Computed values

CuAgP [F-43m] by r2SCAN+SOC => density of states within about 0.4 eV of the Fermi level 0.417 states/eV per atom, energy of mixing from Cu2P and Ag2P in the Fm-3m structure 98.84 meV/atom